Computed values

## MgGa2V3O8 (space group C2)
DFT (r2SCAN) results
calculated minimum direct energy gap: 0.52 eV

## Sr4PaN4 (space group C2/m)
hybrid DFT (HSE06) results
calculated minimum direct energy gap: 1.44 eV
calculated band gap including spin-orbit coupling: 1.38 eV

## PbSnTe2 (space group P4/mmm)
GW (G₀W₀@HSE06) results
calculated minimum direct energy gap: 0.38 eV

## RbTi2Cl8 (space group P-1)
hybrid DFT (HSE06) results
calculated minimum direct energy gap: 0.21 eV

## Mg2NiO4 (space group Imma)
GW (G₀W₀@r2SCAN) results
calculated minimum direct energy gap: 2.25 eV